reaction Ru(Me-amd)2(CO)2* → Ru(CH3NC(CH3)NCH2)(Me-amd)(CO)2* + H* on Ru(0001) precovered with 12.6 Si per nm², 1.59 nm² cell, Me-amd: N,N'-dimethylacetamidinate by r2SCAN+rVV10//rev-vdW-DF2 (remark: the same calculation in rev-vdW-DF2 missed its lab check on clean surfaces' barriers; the layer has a lower arrangement that the search missed; the surface itself rearranges; the search may have missed a lower arrangement of the layer; the clean surface was searched harder than the layer; it binds differently on the clean surface; the clean surface's cell may differ in width) -> change in apparent activation energy relative to the clean surface, both measured from the gas phase 4.54 eV
the reaction CH3CH2OH* → CH3CHOH* + H* on Rh(111) precovered with 9.9 F per nm², 1.01 nm² cell by optB88-vdW//rev-vdW-DF2 (remark: the same calculation in rev-vdW-DF2 missed its lab check on clean surfaces' barriers; it binds differently on the clean surface) -> change in apparent activation energy relative to the clean surface, both measured from the gas phase -0.71 eV